- O-site N dopant in a-InGaZnO₄ (270 K/ps quench), O site originally coordinated by two Ga (1.83, 1.99 Å) and two In (2.21, 2.45 Å), Fermi level at the CBM, relative to ½N₂ and ½O₂: HSE06 (relaxed in HSE06) (remark: a learned potential made the glass; not checked against measurements, and a related check on crystals missed; one site in one model; may include the glass's own relaxation) formation energy (charge +1) 5.84 eV, formation energy (charge 0) 4.82 eV, formation energy (charge -1) 3.64 eV
- one F atom replacing one O atom in amorphous In-Ga oxide (In:Ga atomic ratio 2:1), parent site O, CN = 3: Ga 1.84 Å, In 2.11 Å, In 2.20 Å, Fermi level: CBM, references: ½F₂, ½O₂: HISS (remark: a learned potential made the glass; not checked against measurements; one site in one model) formation energy (charge +1) -0.54 eV, formation energy (charge -1) 0.83 eV
- [Ru(cyclo-CCHCHCHCH)(CH₃)(CO)₂] adsorbed on the (0001) surface of ruthenium: rev-vdW-DF2 (remark: this method missed its lab check) formation energy (against Ru(s), CH4(g), H2O(g) and H2(g)) 6.85 eV
- adsorbed SiH₃SiH₂ on a NiSi(111) surface terminated by nickel and silicon and already carrying 1.9 acetylacetonate ligands per square nanometer, 1.54 nm² cell, acac: acetylacetonate: r2SCAN+rVV10//rev-vdW-DF2 (remark: the same calculation in rev-vdW-DF2 missed its lab check on clean surfaces) formation energy (against SiH4(g) and H2(g)) -0.87 eV
- an O vacancy near the interface of HfO2/SiO2 on Si(110), 4.8 Å into the amorphous HfO2 from interface 2, the first interface of SiO2 with HfO2, at a site bonded to 3 Hf, Fermi level at the VBM of Si, against O2 molecules: HISS (remark: one site in one model; not checked against measurements) formation energy (charge +1) 5.41 eV, formation energy (charge 0) 6.87 eV
- atomic H adsorbed on Mo(110) precovered with 6.2 O per nm², 1.12 nm² cell: optB88-vdW//rev-vdW-DF2 (remark: the same calculation in rev-vdW-DF2 missed its lab check on clean surfaces) formation energy (against H2(g)) -0.47 eV, change in adsorption energy from the clean surface (positive if weaker) 0.20 eV
- Al(C2H5)Cp adsorbed on Al-terminated RuAl(100): r2SCAN+rVV10//rev-vdW-DF2 (remark: the same calculation in rev-vdW-DF2 missed its lab check) formation energy (against Al(s), CH4(g) and H2(g)) 7.07 eV
- CH on Rh(111) with 15.9 preadsorbed Si atoms per nm², in-plane cell area 1.01 nm²: RPBE//rev-vdW-DF2 (remark: the same calculation in rev-vdW-DF2 missed its lab check on clean surfaces) formation energy (against CH4(g) and H2(g)) 1.31 eV, change in adsorption energy from the clean surface (positive if weaker) 0.29 eV
- CHNH adsorbed on Si-terminated t-MoSi₂(112): optB88-vdW//rev-vdW-DF2 (remark: the same calculation in rev-vdW-DF2 missed its lab check) formation energy (against CH4(g), NH3(g) and H2(g)) 1.45 eV
- cyclic adsorbate cyclo[CH₂CH₂CH₂CHCHCH] on an Ir(211) slab: r2SCAN+rVV10//rev-vdW-DF2 (remark: the same calculation in rev-vdW-DF2 missed its lab check) formation energy (against CH4(g) and H2(g)) 3.30 eV
- molecular O₂ trapped interstitially in an amorphous In/Ga/Zn oxide, In:Ga:Zn = 5:1:6, at a site beside a void where it rests at charge 0 as a triplet O2 molecule, with O bonded to Zn at 2.33 Å, and O bonded to In at 2.56 Å, Fermi level at the conduction band minimum, against O2 gas: HISS (remark: a learned potential made the glass; not checked against measurements, and a related check on crystals missed; without dispersion; one site in one model; includes a lasting rearrangement of the glass) formation energy (charge -1) 0.34 eV
- interstitial O in amorphous In-Ga-Zn oxide (In:Ga:Zn = 1:3:6), at a site where it rests at charge 0 as a peroxide ion, with O bonded to Ga at 1.92 Å, Zn at 2.02 Å, and O bonded to Zn at 2.05 Å, Zn at 2.06 Å, In at 2.65 Å, Fermi level at the conduction band minimum, against ½O2: r²SCAN (remark: a learned potential made the glass; not checked against measurements, and a related check on crystals missed; one site in one model) formation energy (charge 0) 0.99 eV, formation energy (charge -2) -0.83 eV
- CoCp(CO) adsorbed on Si-terminated CoSi2(111): r2SCAN+rVV10//rev-vdW-DF2 (remark: the same calculation in rev-vdW-DF2 missed its lab check) formation energy (against Co(s), CH4(g), H2O(g) and H2(g)) 7.22 eV
- Cl_O in amorphous In-Ga-Zn-O (In:Ga:Zn = 3:1:1), on a threefold O site with Ga (1.85, 1.95 Å) and In (2.16 Å) neighbors in the defect-free host, Fermi energy at the conduction band edge, with respect to ½Cl₂ and ½O₂: HISS (remark: a learned potential made the glass; not checked against measurements; one site in one model) formation energy (charge +1) 1.09 eV, formation energy (charge -1) 3.91 eV
- atomic H adsorbed on Co/Si-terminated CoSi(100) precovered with 3.8 CO per nm², 1.56 nm² cell: rev-vdW-DF2 (remark: this method missed its lab check on clean surfaces) formation energy (against H2(g)) -0.19 eV
- CCH₂OH(ads) on Co(0001): RPBE//rev-vdW-DF2 (remark: the same calculation in rev-vdW-DF2 missed its lab check) formation energy (against CH4(g), H2O(g) and H2(g)) 3.23 eV
- one F atom replacing one O atom in amorphous In-Ga oxide (In:Ga atomic ratio 1:2), parent site O, CN = 3: Ga 1.82 Å, In 2.10 Å, In 2.21 Å, Fermi level: CBM, references: ½F₂, ½O₂: HISS (remark: a learned potential made the glass; not checked against measurements; one site in one model; includes a lasting rearrangement of the glass) formation energy (charge -1) -0.01 eV
- Ta((CH3)3CN)(N(CH3)2) adsorbed on Al-terminated Al3Ta(110): RPBE//rev-vdW-DF2 (remark: the same calculation in rev-vdW-DF2 missed its lab check) formation energy (against Ta(s), CH4(g), NH3(g) and H2(g)) 5.39 eV
- one Cl atom replacing one O atom in amorphous In-Zn oxide (In:Zn atomic ratio 1:1), at an O site originally bonded to Zn at 1.96 Å, In at 2.09 Å, In at 2.14 Å, Zn at 2.22 Å, Fermi level at the conduction band minimum, against ½Cl2 and ½O2: HSE06 (relaxed in HSE06) (remark: a learned potential made the glass; not checked against measurements; one site in one model) formation energy (charge +1) 0.95 eV
- O interstitial in amorphous In-Ga-O (In:Ga = 1:5), site geometry at q = 0: peroxide, O(1)–Ga 1.91, 2.07 Å, O(2)–Ga 1.98, 2.29 Å, E_F = E_C, ½O₂ reference: DD-PBE0 (remark: a learned potential made the glass; not checked against measurements, and a related check on crystals missed; one site in one model) formation energy (charge 0) 1.23 eV, formation energy (charge -2) -2.02 eV
- CH₂CHCH(ads) on Cu(111): r2SCAN+rVV10//rev-vdW-DF2 (remark: the same calculation in rev-vdW-DF2 missed its lab check) formation energy (against CH4(g) and H2(g)) 3.87 eV
- star-C4 adsorbed on Si-terminated TaSi2(10-12), star-C4: three bare carbon atoms around a fourth: rev-vdW-DF2 (remark: this method missed its lab check) formation energy (against CH4(g) and H2(g)) 5.88 eV
- N on O's site in amorphous Ga2O3, at an O site originally bonded to Ga at 1.79 Å, Ga at 1.86 Å, Ga at 1.98 Å, Fermi level at the conduction band minimum, against ½N2 and ½O2: HSE (remark: a learned potential made the glass; not checked against measurements, and a related check on crystals missed; a single hole may be bound too weakly; one site in one model) formation energy (charge 0) 4.68 eV
- N on O's site in amorphous In-Ga-Zn oxide (In:Ga:Zn = 10:1:1), at an O site originally bonded to Ga at 1.86 Å, In at 2.18 Å, In at 2.24 Å, In at 2.28 Å, Fermi level at the conduction band minimum, against ½N2 and ½O2: HSE (remark: a learned potential made the glass; not checked against measurements, and a related check on crystals missed; one site in one model) formation energy (charge +1) 5.49 eV, formation energy (charge -1) 3.74 eV